Simulation summary

crystal  symmetry  method  result  experiment
Ga₃In  Pm3̄m, cubic  rev-vdW-DF2  mass per unit volume 6.41 g/cc; energy relative to competing phases 39 meV/atom; N(EF) 0.42 per eV per atom  -
BaLa2MnO5  I4/mcm  r2SCAN+U  mass per unit volume 6.45 g/cc; energy relative to competing phases 3 meV/atom  -
In₃ZnAs₃Te  R3m, rhombohedral  r2SCAN+rVV10  mass per unit volume 5.62 g/cc; cohesive energy 3.04 eV per atom  -
GaZn₂Cu₃  P4/mmm, tetragonal  r2SCAN  mass per unit volume 8.54 g/cc; energy relative to competing phases 40 meV/atom; cohesive energy 2.99 eV per atom; N(EF) 0.22 per eV per atom  -
SrNdGaGeO6  P21  r2SCAN  mass per unit volume 6.93 g/cc; energy relative to competing phases 34 meV/atom  -
TiNiLa₂O₆  P2₁/m, monoclinic  r2SCAN+U  mass per unit volume 6.51 g/cc; energy relative to competing phases 16 meV/atom  -
Ti2O  Pbcn  r2SCAN  mass per unit volume 5.13 g/cc; energy relative to competing phases -30 meV/atom; cohesive energy 6.06 eV per atom; N(EF) 0.33 per eV per atom  Ti2O (hexagonal, P-3m1): density 5 g/cm³ (X-ray density)
TlPbLaSi3O9  P-1  r2SCAN  mass per unit volume 5.72 g/cc; energy relative to competing phases 10 meV/atom; cohesive energy 5.98 eV per atom  -
AgPd₂Si₃Sb₂P₆  I4̄2m, tetragonal  PBEsol  mass per unit volume 5.31 g/cc; energy relative to competing phases 77 meV/atom; N(EF) 0.05 per eV per atom  -
ZnPbO₂  Pbca, orthorhombic  r2SCAN  mass per unit volume 8.29 g/cc; energy relative to competing phases 103 meV/atom; cohesive energy 3.83 eV per atom  -
Ni₅Mn₂Ti₃Sb₅  Imm2, orthorhombic  r2SCAN  mass per unit volume 7.42 g/cc; energy relative to competing phases 0 meV/atom; cohesive energy 4.31 eV per atom; N(EF) 0.35 per eV per atom  -
Rh₃Ti₃Si₂P  P6̄, hexagonal  r2SCAN+rVV10  mass per unit volume 7.11 g/cc; cohesive energy 6.14 eV per atom; N(EF) 0.796 per eV per atom  -
MgNaRbBr₂Cl₂  Pmc2₁, orthorhombic  r2SCAN  mass per unit volume 3.17 g/cc; energy relative to competing phases 39 meV/atom; cohesive energy 3.24 eV per atom  -
PdSeS  Cc  r2SCAN+rVV10  mass per unit volume 6.28 g/cc; cohesive energy 3.72 eV per atom  -
GaGePN₄  R3, rhombohedral  r2SCAN  mass per unit volume 4.75 g/cc; energy relative to competing phases -75 meV/atom; cohesive energy 4.66 eV per atom  -
IrTaSi  F4̄3m, cubic  r2SCAN+rVV10  mass per unit volume 12.95 g/cc; energy relative to competing phases 78 meV/atom; cohesive energy 7.72 eV per atom  -